Simulation summary

Crystal & Space group & System & Theory & Calculated band gap [eV] \\
\hline
SnPb$_{3}$O$_{6}$ & R-3 & uniaxial strain ∥ [11-20]: -1% & WC & 0.89 \\
YNi2Si2 & I4/mmm & - & HSE12s & 0.00 \\
ordered Mg$_{0.5}$Cd$_{0.5}$S$_{0.5}$Se$_{0.5}$ & P3m1 & external pressure of 1 GPa & M06-SX & 2.37 \\
Ni$_{6}$Ru$_{3}$WMo$_{2}$ & C2/m & - & HSE06 hybrid DFT & 0.00 \\
TiCuPtAl & F-43m & - & HSE06 hybrid DFT & 0.00 \\
Al$_{3}$P$_{2}$Sb & I-4m2 & - & GGA-PBEsol & 0.90 \\
Sc4As3S & Cmmm & +1% biaxial strain in the (001) plane & HISS & 0.00 \\
ordered Mg$_{0.2}$Zn$_{0.8}$S$_{0.6}$Te$_{0.4}$ & Imm2 & uniaxial strain ∥ [100]: -2% & HSE06 hybrid DFT & 1.79 \\